DFT results

Compound; System; Method; Remark; IIR per cell (in-plane, x + y) [km/mol]
(101) surface of α-cristobalite SiO2 with 4.9 Q³ silanols/nm²; "band of the antisymmetric C-H stretch of CH3 bonded to N (the higher in wavenumber of 2 such; 9 modes per cell) at the reacting site after the step Zn-O-H* + Hf(NMe2)4 → Zn-O-Hf(NMe2)3* + HNMe2 (earlier: ZnMe2 binds at O-H and loses Me as CH4, then H2O replaces the grafted group's Me with OH, releasing CH4), cell area 1.6 nm²"; GGA-PBEsol; "not checked against measurements; the product may have lower forms; rough, from few k-points"; 150